Calculated properties

B/P co-doped amorphous silica (3 B and 2 P per 14 Si, Si$_{28}$B$_{6}$P$_{4}$O$_{75}$ supercell), reaction Si-O + NH3 → Si-NH2 + H-O of one molecule with one Si-O bond, representative scissile bond of 1.64 Å, attacked Si center 4-fold coordinated by O, departing O 2-fold by Si with a bond angle of 128° / rev-vdW-DF2 on r2SCAN+rVV10 geometries (remark: the same calculation in r2SCAN+rVV10 missed its lab check on reaction energies; the glass is a bond-switching model) / energy of the product minus that of the free molecule plus the empty glass 0.78 eV
orthorhombic NiSi (space group Pnma, no. 62), bound S–vacancy pair, with the vacancy on the Ni site,, S coordinated by 4 Si and 1 Ni / r²SCAN (remark: rough, from a coarse k-mesh) / Ω$_{rel}$ 10.7 Å³
gaseous Ru(acac)3, name: tris(acetylacetonato)ruthenium / ωB97M-V//ωB97X-D3(BJ) / Ru(4d) character of the hole left by vertical ionisation 77 % / O(2p) character of the hole left by vertical ionisation 15 % / C(2p) character of the hole left by vertical ionisation 6 % / rms radius of the hole orbital for vertical ionization 1.5 Å
In$_{2}$O$_{3}$ in the amorphous state, In atom (bonded to 6 O; to 5 O without the defect; 3.42 Å from the defect) at interstitial H (charge -1; as H on metal; nearest metals In at 1.7 Å, In at 2.0 Å, In at 3.0 Å, In at 3.1 Å and In at 3.1 Å) / HSE06 on r2SCAN geometries (remark: such values missed their lab check, which had only other elements; a learned potential made the glass; usually not the lowest form at this charge; includes a lasting rearrangement of the glass) / ¹¹⁵In NMR quadrupolar coupling parameter C_Q 225 MHz